## ThCr2Si2-type BaRh2As2 (space group I4/mmm), (101) surface, 7.7 Å film
DFT (LDA) results
electron work function: 4.00 eV

## rhombohedral PbSiAs$_{2}$ (space group No. 160), two-dimensional (2D) nanosheet, 1 layer
optB86b-vdW results
remark: doubtful: it includes the strain energy of another functional's geometry
ΔH$_{f}$: 0.20 eV atom⁻¹

## orthorhombic Cu$_{2}$Ni(100) surface (space group No. 71), 6.2 Å film
DFT-r2SCAN results
remark: doubtful: it includes the strain energy of another functional's geometry
specific surface energy: 2.06 J m-2

## Zr$_{2}$CS MAX phase, N dopant on a C site, 1 in 8
PET-OMat-S (machine-learned potential) results
energy of substitution: -1.27 eV

## trigonal WSSe (space group No. 156), Sb dopant on a Se site (site 2 of 4), 1 in 12
HSEsol results
remark: doubtful
total magnetic moment per cell: 0.500 Bohr magnetons
maximum atom-resolved spin moment: 0.096 Bohr magnetons

## monoclinic Al$_{4}$PAs$_{2}$Sb (space group No. 6), Ge dopant on a Sb site, 1 in 4
DFT-PBEsol results
energy of substitution: 0.72 eV

## trigonal VTiHfN$_{3}$ (space group No. 156), O dopant on a N site (next to 3 Hf and 3 Ti), 16.7% O
DFT (LDA) results
electronic DOS in a window of about ±0.4 eV centered on the Fermi energy: 0.528 states/eV per atom

## ScGaAl2N4 (space group Pmm2), Cd substituting for Al (site 3 of 4), 25% Cd
WC results
remark: doubtful
total magnetic moment per cell: 0.185 Bohr magnetons
maximum atom-resolved spin moment: 0.043 Bohr magnetons

## trigonal CrTiSe$_{2}$(10$\bar{1}$0) surface (space group No. 164), 12.7 Å film
DFT-PBE results
electron work function: 4.45 eV

## hexagonal Ga$_{3}$ScC$_{3}$(11$\bar{2}$0) surface (space group No. 187), 6.9 Å film
DFT-PBEsol results
specific surface energy: 0.24 J m-2

## cubic In$_{3}$SrNaP$_{4}$ (space group No. 215)
DFT-PBE results
cell parameter a: 6.344 Å

## orthorhombic GeSc$_{2}$Se$_{2}$Te$_{2}$(100) surface (space group No. 44), 8.6 Å film
PET-OMAD-S (machine-learned potential) results
specific surface energy: 0.29 J m-2

## MoSi2-type CuHf$_{2}$(110) surface (space group No. 139), 11.0 Å film
r2SCAN+rVV10 results
electron work function: 4.16 eV

## trigonal Ge$_{2}$SiC(11$\bar{2}$0) surface (space group No. 156), 8.8 Å film
DFT-r2SCAN results
ionization energy: 4.68 eV

## trigonal Zn$_{2}$SeTe (space group No. 156), neutral Se self-interstitial, 36-atom cell, from the pure elements
PBE+D3(BJ) results
remark: doubtful: it includes the strain energy of another functional's geometry
ΔE$_{f}$: 1.40 eV

## Li2PdO2 (space group Immm), (010) surface, 3.8 Å film
DFT-PBE results
ionization energy: 3.77 eV

## tetragonal ZrHfSe$_{4}$(100) surface (space group No. 119), 7.9 Å film
DFT-HSE06 results
electron affinity: 4.79 eV

## monoclinic ScGa$_{2}$InO$_{6}$ (space group No. 8)
DFT-PBE results
calculated VBM–CBM gap: 2.60 eV

## In2GaAl2As5 (space group R3m), (11-20) surface, 6.2 Å film
DFT-PBEsol results
calculated minimum direct energy gap: 0.502 eV

## CdBiS2Br (space group C2/m), (010) surface, 4.0 Å film
HSE06@PBE results
calculated VBM–CBM gap: 3.32 eV

## orthorhombic InAu$_{3}$ (space group No. 59)
revPBE results
electronic DOS in a window of about ±0.2 eV centered on the Fermi energy: 0.310 states/eV per atom

## monoclinic Zn$_{2}$Mg$_{2}$SeTe$_{3}$ (space group No. 6), Sb dopant on a Te site (site 3 of 3), under +2% of biaxial strain in the (001) plane ({0001} on the underlying hexagonal axes), 1 in 12
DFT (LDA) results
remark: doubtful: it includes the strain energy of another functional's geometry
energy of substitution: 2.14 eV

## rock-salt NbC
DFT-PBEsol results
electronic DOS in a window of about ±0.2 eV centered on the Fermi energy: 0.372 states/eV per atom
Fermi-surface average of v$_{F}$: 7.968 10⁵ m/s

## orthorhombic tridymite (SiO$_{2}$) (space group No. 20), (110) surface plane, 13.1 Å film
DFT-PBE results
remark: doubtful: it includes the strain energy of another functional's geometry
specific surface energy: 1.80 J m-2
experiment: SiO2 (amorphous): mean surface energy = 0.259 J/m² (296 K, heat of solution)